Calculated properties

Hf2Zr2Ir2CoNi in P-4m2 / r2SCAN+rVV10 (remark: doubtful: it includes the strain energy of another functional's geometry) / alloy formation enthalpy from the F4̄3m parent compounds HfZrIrCo and HfZrIrNi: 2.721 meV per atom
NiCo₃Ir₄Zr₄Hf₄ in P4̄3m / r2SCAN+rVV10 (remark: not the ground state; doubtful: it includes the strain energy of another functional's geometry) / alloy formation enthalpy from the F4̄3m parent compounds HfZrIrCo and HfZrIrNi: 2.748 meV per atom